At the AM05 level, Ga3InPSb3 (Pmm2) shows a volume per atom of 28 Å^3/atom. According to r²SCAN+D3(BJ)-ATM, WTi2C2Si (P-6m2) has a volume per atom of 12 Å^3/atom. According to DFT (PBEsol), Li2Ta3 (I4/mmm) has a volume per atom of 17 Å^3/atom. At the DFT-LDA level, ZnRu3 (I4/mmm) shows a volume per atom of 13 Å^3/atom. At the DFT (PBEsol) level, GaTlCu2Se4 (I-4) shows a volume per atom of 23 Å^3/atom. According to HISS, Be6CdS7 (R3m) has a volume per atom of 16 Å^3/atom. According to PET-OMat-S+D3(BJ) (machine-learned potential), AlIn3As2Sb2 (Pmm2) has a volume per atom of 30 Å^3/atom. According to DFT-LDA, CuGePO (R3m) has a volume per atom of 15 Å^3/atom. At the DFT-LDA level, Ga3Mg (P4/mmm) shows a volume per atom of 17 Å^3/atom. At the AM05 level, Al3Cu2La (P6/mmm) shows a volume per atom of 17 Å^3/atom. At the DFT-LDA level, TiHf2C2 (R-3m) shows a volume per atom of 13 Å^3/atom. According to optB88-vdW, AgZrTi (I4mm) has a volume per atom of 19 Å^3/atom.